DFT results

Calculations on SnRuLa(001) surface (P4/nmm) with r²SCAN yield a work function of 2.4 eV.

Calculations on NiRaSi(110) surface (C2/m) (no spin) with r²SCAN yield a work function of 1.8 eV.

Calculations on the (111) surface of WIr3 (Pm-3m) with GGA-PBE yield a work function of 5.3 eV.

With r²SCAN, we obtain for GaIrHo(100) surface (Pnma) a work function of 2.8 eV.

Calculations on Pd<sub>2</sub>SrSi<sub>2</sub>(103) surface (I4/mmm) with r2SCAN+rVV10 yield a work function of 3.6 eV.

Calculations on Lu<sub>9</sub>Ba(0001) surface (P-6m2) with GGA-PBE yield a work function of 2.3 eV.

Calculations on the (001) surface of BaRuSi (P4/nmm) with GGA-PBE yield a work function of 2.1 eV.

With r²SCAN, we obtain for GaPd<sub>5</sub>P(112) surface (P4/mmm) a work function of 4.8 eV.

With r²SCAN, we obtain for B2 BePd(211) surface a work function of 4.6 eV.

Calculations on IrBa<sub>2</sub>(110) surface (P4<sub>2</sub>/mnm) with GGA-PBE yield a work function of 2.2 eV.

With r2SCAN+rVV10, we obtain for the (100) surface of ThTe (thorium monotelluride) (Fm-3m) a work function of 2.9 eV.

Calculations on CuReHf<sub>2</sub>(331) surface (Fm-3m) with r2SCAN+rVV10 yield a work function of 4.1 eV.

Calculations on PtBaLiGe(100) surface (P2<sub>1</sub>/m) with GGA-PBE yield a work function of 2.5 eV.

With r2SCAN+rVV10, we obtain for the (001) surface of CsSrPd3Sb3 (C2/m) a work function of 1.6 eV.

With r²SCAN, we obtain for face-centered cubic protactinium(100) surface a work function of 3.4 eV.

With r2SCAN+rVV10, we obtain for RhLaAs(001) surface (P4/nmm) a work function of 2.3 eV.

Calculations on YLu<sub>2</sub>ON<sub>2</sub>(130) surface (Immm) with GGA-PBE yield a work function of 2.0 eV.

With GGA-PBE, we obtain for B2 IrY(110) surface a work function of 3.8 eV.

Calculations on Al<sub>2</sub>BaGe<sub>2</sub>(001) surface (I4/mmm) with GGA-PBE yield a work function of 1.9 eV.

Calculations on ZnPdRa(001) surface (P4/nmm) with r²SCAN yield a work function of 2.0 eV.

With r²SCAN, we obtain for HfThSb(001) surface (I4/mmm) a work function of 2.5 eV.

With r2SCAN+rVV10, we obtain for Pt<sub>2</sub>CsP<sub>2</sub>(103) surface (I4/mmm) a work function of 3.8 eV.

Calculations on La<sub>8</sub>Ca<sub>3</sub>N<sub>9</sub>H<sub>2</sub>(201) surface (C2/m) with r2SCAN+rVV10 yield a work function of 2.2 eV.

With GGA-PBE, we obtain for AuCu3-type lanthanum tristannide(110) surface a work function of 3.8 eV.